Simulation summary

La3Pd4P4 (Immm) by r²SCAN → theoretical Eg 0.00 eV
andalusite-type Al₂GeO₅ by r²SCAN → splitting of the top two valence bands 0.10 eV
monoclinic YAuTe₂ (Cm) by r²SCAN+rVV10 → hole effective mass at 5° from the normal to the bc plane 0.23 mₑ, effective hole mass parallel to b 0.88 mₑ, hole effective mass at 5° from the c axis 3.1 mₑ
cubic YAg₃Ni₄O₁₂ (Im3̄) by r²SCAN+U → Drude plasma energy ħΩ_p 2.60 eV, √⟨v_F²⟩ 4.14 ×10⁵ m/s, ρ0λ product 33.0 ×10⁻¹⁶ Ω m², spin polarization of the current 100 %